Computed values

We ran OFR2 on BaGeP2 [I-42d, tetragonal] and found that its hole effective mass m_h* harmonically averaged over directions is 0.406 m_e.
We ran DFT-PBEsol on Zn substituting for Mn in VMnGaC [P-3m1] (1 in 8) and found that its electronic density of states near the Fermi level (within about 0.4 eV) is 0.554 states/eV per atom, its spin polarization near the Fermi level is -5.27 %, its total spin moment m_s of the cell is 13.25 μ_B and its largest atomic spin magnetic moment is 1.948 μ_B.
We ran WC on the (001) facet of MgYGe [I4/mmm, tetragonal] (22.7 Å thick) and found that its workfunction is 2.98 eV.
When the (100) facet of AlB2N2P [I-4m2, tetragonal] (7.4 Å thick) is calculated with DFT-PBEsol, the workfunction is 4.30 eV.
We ran DFT (r2SCAN) on Pd6AgAl2 [Fmmm, orthorhombic] and found that its length of lattice vector a is 4.182 Å, its cell length b is 10.21 Å, its unit-cell parameter c is 12.49 Å, its ρ_calc is 9.975 g/cm³, its avg. NN distance r_NN is 2.603 Å and its mean bond length at the Al site for 12-fold coordination is 2.730 Å.
When W incorporated on the Mo sublattice (W_{Mo}) in ZrMoSi [Pnma, orthorhombic] (25% W-doped) is calculated with DFT (LDA), the electronic density of states near the Fermi level (within about 0.4 eV) is 0.474 states/eV per atom.
When Cs2GeF2Br3Cl [Fmm2, orthorhombic] is calculated with PET-MAD-S 1.6 (machine-learned potential), the V/N is 31.4 Å3/atom.
We ran OFR2 on Au substituting for Zn in Ca3Mg7Zn2 [R-3m] (1 in 8) (remark: doubtful: it includes the strain energy of another functional's geometry) and found that its substitution energy E_sub is -1.10 eV.
We ran DFT-PBEsol on In incorporated on the Zn sublattice (In_{Zn}) in Cu2ZnSiSe4 (copper zinc silicon selenide) [I-42m, tetragonal] (substitution level 1/4) and found that its substitution energy E_sub is 1.09 eV.
We ran DFT-PBEsol on the (11-20) facet of NiAs-type magnesium telluride [P63/mmc, hexagonal] (8.4 Å thick) and found that its electron affinity is 4.22 eV.
We ran hybrid DFT (HSE06) on Y incorporated on the Zr sublattice (Y_{Zr}) in Zr4RhGe [I422, tetragonal] (substitution level 1/16) and found that its substitution energy E_sub is 0.45 eV.
When the (10-10) surface of ZrNi2Sn [P63/mmc] (3.7 Å film) is calculated with DFT-PBEsol, the surface energy σ is 2.34 J/m2.
When NbRhPtCu [I-4m2, tetragonal] is calculated with DFT-PBEsol, the ΔE_f is -0.51 eV/atom.
When Rh incorporated on the Pd sublattice (Rh_{Pd}) in LaPd2F8 [C2/m, monoclinic] (substitution level 1/6) is calculated with r²SCAN+rVV10 (remark: doubtful: the cells may be in different spin or electronic states, so their differences needn't come from the stated change), the substitution energy E_sub is -1.27 eV.
We ran r²SCAN+D3(BJ) on a neutral missing Te atom (v_{Te}) (site 3 of 3) in Hf5Se7Te3 [P3m1, trigonal] (supercell size: 45 atoms, reference: pure elements) and found that its defect formation enthalpy ΔH_f is 3.06 eV.
We ran HSEsol on the (100) surface of Ni6GeTe2 [I4mm] (5.5 Å film) (remark: doubtful: it includes the strain energy of another functional's geometry) and found that its surface energy σ is 1.36 J/m2.
We ran DFT (LDA) on the (11-20) facet of Pd2AuAgSn4 [P-3m1, trigonal] (10.4 Å thick) (remark: doubtful: it includes the strain energy of another functional's geometry) and found that its surface energy σ is 1.15 J/m2.
When a neutral Sn antisite on the Bi site (Sn_{Bi}) in Au2Ag2SnBi [I4mm, tetragonal] (cell size N_atoms = 30) is calculated with DFT (LDA), the electronic density of states near the Fermi level (within about 0.4 eV) is 0.341 states/eV per atom.
We ran hybrid DFT (HSE06) on Ge incorporated on the Si sublattice (Ge_{Si}) (3-fold site) in Ca2RuSi2 [C2/m, monoclinic] (substitution level 1/12) and found that its substitution energy E_sub is 0.19 eV.
When a neutral missing Al atom (v_{Al}) in Ti3Pd4Al [Pmma, orthorhombic] (supercell size: 32 atoms, reference: pure elements) is calculated with SevenNet-l3i5 (machine-learned potential), the defect formation enthalpy ΔH_f is 2.03 eV.
When the (110) facet of perite (PbBiO2Cl) (5.1 Å thick) is calculated with LAK, the ionisation energy is 5.52 eV.
When TiMoN [I41md, tetragonal] is calculated with WC, the V/N is 11.9 Å3/atom.
We ran r²SCAN+D3(BJ) on a neutral missing N atom (v_{N}) (site 1 of 2) in Y4ZnN3 [P63/mmc, hexagonal] (cell size N_atoms = 48) and found that its electronic density of states near the Fermi level (within about 0.4 eV) is 0.439 states/eV per atom.
When a (110) thin film of Ti4IrCu (approximately 8 Å thick, with Li on the outermost Cu sites) is calculated with DFT-PBEsol, the calculated band gap is 0.00 eV.
When a neutral missing Te atom (v_{Te}) (site 3 of 4) in Pb7Se3Te4 [P1, triclinic] (supercell size: 42 atoms, reference: pure elements) is calculated with PET-MAD-S 1.6 (machine-learned potential), the defect formation enthalpy ΔH_f is 2.44 eV.
We ran PET-MAD-S 1.6 (machine-learned potential) on Au incorporated on the Mg sublattice (Au_{Mg}) in MgTi4InC2 [P-6m2, hexagonal] (substitution level 1/4) and found that its substitution energy E_sub is -1.09 eV.
We ran HSE03 on a sheet of MgPSe3 and found that its calculated largest gap near E_F is 2.843 eV and its calculated occupied-unoccupied gap is 2.843 eV.
When a (101) thin film of NiAu2Zn3 (ca. 9 Å thick, in the ordered crystal's own setting, outermost Au sites occupied by Pt) is calculated with hybrid DFT (HSE06) (remark: doubtful), the workfunction is 4.57 eV.
When P incorporated on the As sublattice (P_{As}) (site 1 of 2) in In5N2As3 [Imm2, orthorhombic] (substitution level 1/9) is calculated with DFT (r2SCAN), the length of lattice vector a is 3.966 Å, the cell length b is 20.38 Å, the unit-cell parameter c is 5.506 Å, the doped-site bond distance d_avg, averaged over the 4 nearest neighbours is 2.539 Å and the change in average atomic volume is -0.650 %.
When a neutral missing Na atom (v_{Na}) in Na2PdH4 [I4/mmm, tetragonal] (supercell size: 28 atoms, reference: pure elements) is calculated with DFT (LDA) (remark: doubtful: it includes the strain energy of another functional's geometry), the defect formation enthalpy ΔH_f is 3.98 eV.
We ran PET-MAD-S 1.6 (machine-learned potential) on a neutral Pt antisite on the Ga site (Pt_{Ga}) (4-fold site) in La2Pt4Ga3Al [P-4m2, tetragonal] (supercell size: 30 atoms, reference: pure elements) and found that its defect formation enthalpy ΔH_f is 0.52 eV.
When AgAuPdSn [P3m1, trigonal] is calculated with SevenNet-0 (machine-learned potential), the C44 is 7.10 GPa, the Poisson's ratio from the Hill-averaged bulk and shear moduli is 0.459, the v_L (polycrystal) is 3.091 km s⁻¹, the aggregate shear-wave velocity V_S is 0.853 km s⁻¹ and the Debye temperature Θ_D from the average sound velocity is 108.4 K.